Q: What does PBE0-D3(BJ) give for gaseous AgEt?
A: The distance from the central Ag to the ligand C atom is 2.109 Å, the q_IAO of the central Ag is 0.26 e and the QTAIM atomic charge q(Ag) at the central atom is 0.16 e.